DFT results

DD-RSH-CAM gives alpha-MgCl2 a theoretical bandgap energy of 9.4 eV. Experimentally, MgCl2 (R-3m) has a band gap of 9.2 eV.
HSE06 gives rhombohedral KLaTe2 in R-3m, No. 166 a theoretical bandgap energy of 2.2 eV.